Calculated properties

When a (11-20) slab of trigonal Zn$_{2}$MgS$_{2}$Se (P3m1) (t$_{film}$ = 3.9 Å) is calculated with GGA-PBEsol, the surface energy is 0.40 J/m2. We ran rSCAN on a (0001) slab of hcp scandium (t$_{film}$ = 7.6 Å) (remark: doubtful: it includes the strain energy of another functional's geometry) and found that its surface energy is 1.35 J/m2. When the (100) surface of NbMo2 (Fmmm) (4.8 Å film) is calculated with LDA (remark: doubtful: it includes the strain energy of another functional's geometry), the surface energy is 3.48 J/m2. When a (100) slab of monoclinic Ni$_{4}$WTi (C2/m) (t$_{film}$ = 15.4 Å) is calculated with revPBE (remark: doubtful: it includes the strain energy of another functional's geometry), the surface energy is 2.57 J/m2. We ran GGA-PBEsol on the (100) surface of FeB-type TiSi (Pnma) (13.1 Å film) (remark: doubtful: it includes the strain energy of another functional's geometry) and found that its surface energy is 2.56 J/m2. When a (010) slab of orthorhombic ZnHgCdTe$_{3}$ (Imm2) (t$_{film}$ = 4.6 Å) is calculated with LDA (remark: doubtful: it includes the strain energy of another functional's geometry), the surface energy is 0.28 J/m2. We ran GGA-PBE on a (110) slab of tetragonal lanthanum carbide (t$_{film}$ = 13.8 Å) (remark: doubtful: it includes the strain energy of another functional's geometry) and found that its surface energy is 0.51 J/m2. When the (11-20) surface of InGaS3 (R3c) (12.9 Å film) is calculated with PET-OMat-S (machine-learned potential), the surface energy is -0.09 J/m2. We ran MACE-MPA-0 (machine-learned potential) on a (11-20) slab of trigonal SnLi$_{2}$N$_{2}$ (P-3m1) (t$_{film}$ = 4.9 Å) and found that its surface energy is 1.37 J/m2. When a (10-10) slab of wurtzite cadmium(II) telluride (P6$_{3}$mc) (t$_{film}$ = 12.1 Å) is calculated with GGA-PBEsol (remark: doubtful: it includes the strain energy of another functional's geometry), the surface energy is 0.31 J/m2. We ran GGA-PBEsol on the (110) surface of Ni2ZnGa (P4/mmm) (8.1 Å film) and found that its surface energy is 1.51 J/m2. When a (001) slab of monoclinic Al$_{9}$Ir$_{2}$ (P2$_{1}$/c) (t$_{film}$ = 13.1 Å) is calculated with LDA (remark: doubtful: it includes the strain energy of another functional's geometry), the surface energy is 1.89 J/m2.